Formula; System; Method; Remark; Shortest Cl-Ru distance from the solute [Å]; Shortest Cl-C distance from the solute [Å]; Bader charge of the chlorine solute [e]; μ_Hirshfeld(Cl solute) [μB]; Atomic volume of the Cl solute (Voronoi) [Å³]
Cl at the coincidence interface of Ru(0001) with two sheets of graphene; most stable site, one solute atom per 0.82 nm², matched at 13:16 surface cells, rotated by 13.9°, graphene strained by -1% and -1%; r2SCAN+rVV10; an idealized interface, with no sites tried inside the graphene; 2.33; 2.84; -0.52; 0.00; 15.5